DFT results

According to PET-OMat-S (machine-learned potential), TiTaAl₂ (space group Pmmm, #47) (remark: without LO-TO splitting) has a top optical phonon of 310 cm⁻¹.
According to GFN1-xTB (tight binding), SnGe (space group Pmma, #51) (remark: without LO-TO splitting) has a top optical phonon of 227 cm⁻¹.
At the SevenNet-0 (machine-learned potential) level, KLaHf2O6 (space group Pmm2) (remark: without LO-TO splitting) shows a top optical phonon of 748 cm⁻¹.
At the PET-OMat-S (machine-learned potential) level, rock-salt LaSb (space group Fm3̄m, #225) (+0.5% biaxial strain in the (001) plane) (remark: without LO-TO splitting) shows a top optical phonon of 110 cm⁻¹.